First-principles data

When the hafnium vanadium nitride HfV₂N [Cmmm, No. 65] is calculated with r²SCAN+rVV10 (remark: doubtful: it includes the strain energy of another functional's geometry), the ΔHf is -0.92 eV per atom.
When the copper aluminum telluride CuAlTe₂ [R3m, No. 160] is calculated with optB88-vdW, the ΔHf is -0.31 eV per atom.
When intermetallic Hf₃Ga₃Al₂ [Pmmm, No. 47] is calculated with PBEsol, the ΔHf is -0.45 eV per atom.
When SnHg₂STe₂ [Imm2, No. 44] is calculated with BLYP (remark: doubtful: it includes the strain energy of another functional's geometry), the ΔHf is -0.23 eV per atom.